DFT results

| crystal | space group | system | method | remark | result |
|---|---|---|---|---|---|
| self-trapped holes (a peroxide at charge +2) in amorphous In-Ga-Zn oxide (In:Ga:Zn = 2:1:3) | - | on atoms within a few Å of an O site at the top of the valence band, originally bonded to Zn at 1.93 Å, In at 2.04 Å, In at 2.07 Å | HSE06 | a learned potential made the glass; not checked against measurements, and a related check on crystals missed; a single hole may be bound too weakly; one site in one model | transition level below conduction band (+2/+1) 1.34 eV; transition level below conduction band (+1/0) 1.60 eV; transition level above valence band (+2/+1) 0.92 eV; transition level above valence band (+1/0) 0.65 eV |
| hexagonal La$_2$O$_3$ | P-3m1 | aluminum incorporated on the lanthanum sublattice (Al$_{La}$), μ$_{tot}$(q = 0) = 0 μB, μ$_{tot}$(q = -1) = 1 μB | DD-r²SCAN | depends on the cell's size; the host also self-traps holes; such values missed their lab check | emission width at 0 K (hole capture at charge -1) 0.48 eV |
| Mn substituting for Ru at the Σ3 (111)[1-10] symmetric tilt grain boundary in RuAl with the CsCl structure | - | solute concentration at the boundary of 1 atom/0.62 nm² | PBEsol | not checked against measurements | segregation energy from a substitutional site in bulk RuAl (negative if bound) (most stable site) -0.32 eV |
| wurtzite GaN | P63mc | Ir on Ga's site, charge +2, no free-carrier scattering, 1e20 defects/cm³ | HSE06 (partly with r²SCAN force constants) + T-matrix and Boltzmann transport | the same calculation in r2SCAN missed its lab check on dopants that give free carriers; the defect's scattering is probably a little low; from a small supercell, whose images affect the defect strongly | mean phonon-defect scattering rate from the force-constant change alone (1 THz) 0.031 ns⁻¹; mean phonon-defect scattering rate from the force-constant change alone (1.5 THz) 0.18 ns⁻¹; mean phonon-defect scattering rate from the force-constant change alone (2 THz) 0.71 ns⁻¹; mean phonon-defect scattering rate from the force-constant change alone (3 THz) 8.8 ns⁻¹; mean phonon-defect scattering rate from the force-constant change alone (4 THz) 66 ns⁻¹; mean phonon-defect scattering rate from the force-constant change alone (6 THz) 50 ns⁻¹ |
| clean TiO$_2$ anatase (101) | - | etch step COF2(g) → COF (on 1 O and 1 Ti) + F (on 1 Ti) (COF2 breaking its C-F bond), lateral cell size: 1.16 nm² | r²SCAN+rVV10 | the saddle covers only a later part of the step | change in the cell's outward dipole (at the transition state, from the surface before the step) -0.29 e Å |
| wurtzite Al0.75Sc0.25N with Y on 12.5% of the cation sites | - | stress-free, one quasi-random Al30Sc12Y6N48 cell | r²SCAN+rVV10 | - | longitudinal sound speed along c at open circuit 8.36 km/s |
| thermal ALD of Mo on Mo(321) using MoOCl$_4$ and N$_2$H$_4$ | - | doses: 10 Pa for 2 s then 100 Pa for 10 s, with 5 s purges | a mean-field microkinetic model on r²SCAN+rVV10//rev-vdW-DF2 (worse than guessing on published processes) | this model missed its lab check; every site acts as a step edge in the model; saturation is unsure, as dense layers rebuild the surface; no growth of Mo, with solid MoO2 favoured; that may be false, as this functional puts deposition too far uphill | net Mo growth per cycle (100 °C) 0.00 atoms/nm²; net Mo growth per cycle (200 °C) 0.00 atoms/nm²; net Mo growth per cycle (300 °C) 0.00 atoms/nm²; net Mo growth per cycle (400 °C) 0.00 atoms/nm² |
| InGaZnO4 (R3m) with Nb on 11.1% of the Zn sites (1.4×10²¹ cm⁻³) | - | crystal with Ga and Zn in separate layers, periodic array of neutral dopants, at the undoped r2SCAN lattice | r2SCAN | not checked against measurements | mean linear lattice strain if the cell were freed 0.507 %; lattice strain along c if the cell were freed 0.712 %; lattice strain perpendicular to c if the cell were freed 0.404 %; linear lattice strain per dopant density 3.72 Å³; calculated change in the band gap from the dopants' lattice strain alone -0.064 eV |
| aqueous cleavage of the Si-O bond of Si(OH)2-O in the ring Si(OH)2O(SiH2O) (a cluster model of strained SiO2) by water | - | extra explicit H2O: 3, medium: pure water, mechanism: associative | ωB97M-V/C-PCM//B3LYP-D4 | this method missed its lab check; the change with temperature is unreliable | log10 of the Eyring rate per bond in s⁻¹ (80 °C, in pure water) 4.9; log10 of the Eyring rate per bond in s⁻¹ (160 °C, in pure water) 4.7 |
| HfO$_2$ | Pca2$_1$ | carbon hopping between interstitial positions, path: the lowest for long-range travel along one line, charge +4 | PBEsol | a rival form or path lies close; not checked against measurements | migration volume (positive if pressure raises the barrier) -2.2 Å³; slope of the migration barrier with tensile biaxial strain in the (001) plane 39 meV/%; slope of the migration barrier with tensile strain under uniaxial stress along [100] 33 meV/% |
| 6-layer WS$_2$ with AbA BcB AbA BcB AbA BcB stacking | - | stacking order: bottom → top, anions: uppercase | HSE06 on r²SCAN+rVV10 geometries | not checked against measurements | valence band maximum relative to the vacuum above (at Γ) -5.528 eV; share of the valence band maximum on layer 1 from the bottom 4 %; share of the valence band maximum on layer 2 from the bottom 18 %; share of the valence band maximum on layer 3 from the bottom 29 %; share of the valence band maximum on layer 4 from the bottom 31 %; share of the valence band maximum on layer 5 from the bottom 16 % |
| originally adsorbate-free amorphous Al$_2$O$_3$ following an uptake of 2.7 HCl per nm² | - | in-plane supercell area: 1.11 nm2 | RPBE//r²SCAN+rVV10 | a rebuilt layer, which a real surface needn't reach; one patch of a glass that a learned potential made | shift of the vacuum level from the unmodified surface (against the potential deep in the slab) 0.09 eV |
| polar Pca2₁ ZrO$_2$ containing Lu on 18.8% of cation sites together with compensating O-site vacancies on 4.69% of O sites | - | stress-free, Zr$_{26}$Lu$_6$O$_{61}$ SQS supercell, one configuration | r²SCAN+rVV10 | not checked against measurements; the polar phase is strongly distorted | lattice constant a 5.225 Å; lattice constant b 5.119 Å; lattice constant c 5.131 Å |
| gas-phase dissociative electron attachment e⁻ + SeHPh → SeH + Ph⁻ | - | - | PBE0-D3(BJ)//ωB97X-D3(BJ) | not checked against measurements | thermochemical threshold energy at 0 K 2.23 eV |
| gas-phase reaction SiPh(OMe)3 → SiPh(OMe)2 + OMe | - | - | a collision-limit estimate on ωB97M(2)//PBE0-D3(BJ) | not checked against measurements | log10 of an upper bound on the high-pressure rate constant in s⁻¹ (200 °C) -37.5; log10 of an upper bound on the high-pressure rate constant in s⁻¹ (300 °C) -27.6; log10 of an upper bound on the high-pressure rate constant in s⁻¹ (400 °C) -20.6 |
| freestanding (011)-oriented ZrO$_2$ thin film 8 cation layers thick, cut from the ferroelectric orthorhombic Pca2_1 phase | - | polar axis along c, under +3% biaxial strain, 1 OH⁻ adsorbed on the positive surface and 1 H⁺ on the negative surface per 40 Å² cell | r²SCAN+rVV10 | not checked against measurements | spacing between cation layers 1 and 2 (counted from the polarization's positive face) 1.324 Å; spacing between cation layers 2 and 3 (counted from the polarization's positive face) 1.978 Å; spacing between cation layers 3 and 4 (counted from the polarization's positive face) 1.670 Å; spacing between cation layers 4 and 5 (counted from the polarization's positive face) 1.836 Å; spacing between cation layers 5 and 6 (counted from the polarization's positive face) 1.672 Å; spacing between cation layers 6 and 7 (counted from the polarization's positive face) 1.891 Å |
| CH$_3$CH(CH$_3$)NC(CH$_3$)NC(CH$_3$)$_2$O(ads) → CH$_3$CH(CH$_3$)NC(CH$_3$)N(ads) + CH$_3$C(CH$_3$)O(ads) on Cu(111) | - | - | optB88-vdW//rev-vdW-DF2 | the same calculation in rev-vdW-DF2 missed its lab check | activation barrier from the adsorbed reactant 0.75 eV |
| Al single atom + 2 V_S2 (adjacent columns) in free-standing 1H-WS$_2$ monolayer | - | transition-state structure for through-plane migration across the sheet | r²SCAN+rVV10 | - | distance from the sheet's mid-plane 3.39 Å; Bader charge of Al 0.96 e; Hirshfeld moment of Al 0.02 μB; net spin moment 1 μB; shortest Al-S distance 2.47 Å; deformation energy of the sheet 1.04 eV |
| scission of the Si–N bond in a corner SiH-NH moiety of the Si$_4$(NH)$_6$ cage, a molecular model of silicon nitride with H substituents at the remaining corners, by aqueous HF$_2$⁻ | - | associative pathway, 3 additional explicit waters, etchant concentration 1 mol/L | ωB97M-V/C-PCM//B3LYP-D4 | this method missed its lab check; in ωB97M-V/SMD it lies below a neighboring minimum, so is no barrier from that side | Gibbs energy of the second transition state relative to the separated reactants (Si-N breaks, 25 °C) -25.0 kJ/mol |
| H-covered Ge(001)-2×1, with one P atom as the first atom's partner in its dimer | - | reaction H* + H* → H2(g) (recombinative desorption) at neighbouring atoms of two dimers in one row (Ge-H and Ge-H), no H on P, 2.56 nm² cell | RPBE//r²SCAN+rVV10 | not checked against measurements | reaction energy (to the separated products) 0.94 eV; reaction energy (to the adsorbed products, before desorption) 0.96 eV; desorption energy of the gaseous product -0.03 eV |
| gas-phase reaction Si(CH3)3(N(C(CH3)(NCH(CH3)2))(CH(CH3)2)) → Si(CH3)3(N(C(CH3)(N))(CH(CH3)2)) + CH3CHCH3 | - | - | ωB97M(2)//PBE0-D3(BJ) | not checked against measurements | reaction enthalpy at 298 K 324.9 kJ/mol |
| a-SiO_x with x = 1.75 (simulation cell: Si$_{40}$O$_{70}$) | - | reaction Si-Si + HF → Si-F + H-Si of one molecule with one Si-Si bond, one bond selected for low TS energy, r = 2.37 Å, CN(attacked Si) = 3 O + 1 Si, CN(leaving Si) = 3 O + 1 Si, angles to the bond at the leaving atom 107°, 110° and 112° | r²SCAN+rVV10 | the glass is a bond-switching model; other bonds change too; the highest of 2 saddles; a higher saddle may lie on the way | zero-point correction to the transition-state energy (relative to the free gas and the empty glass) -0.03 eV |
| Cu2O(100) with 5.6 bridging OH per nm² (a model of copper's native oxide) | - | reaction [C2H3O2]* + MoCl5 → Cl* + [C2H3O2]MoCl4* at a full inhibitor layer of acetic acid (bound by AcOH + OH* → C2H3O2* + H2O; 5.6 per nm²), 1.43 nm² cell | r²SCAN+rVV10 | its electronic state is in doubt | reacting Mo-O distance at the transition state 2.14 Å; reacting Cl-Cu distance at the transition state 2.18 Å; reacting Mo-Cl distance at the transition state 3.26 Å; reacting O-Cu distance at the transition state 2.87 Å |
| beta-Ga$_2$O$_3$ | C2/m | sulfur incorporated on the oxygen sublattice (S$_{O}$), O_3c site (2 oct. Ga nearest neighbors), charge-neutral, defect conc. 1E20/cm³, directional avg. | HSE06 (partly with r²SCAN force constants) + T-matrix and Boltzmann transport | the same calculation in r2SCAN missed its lab check | lattice thermal conductivity at 300 K (free paths limited by boundaries to 20 nm) 5.24 W/(m K); lattice thermal conductivity at 300 K (free paths limited by boundaries to 100 nm) 8.32 W/(m K); lattice thermal conductivity at 300 K (free paths limited by boundaries to 1000 nm) 12.5 W/(m K) |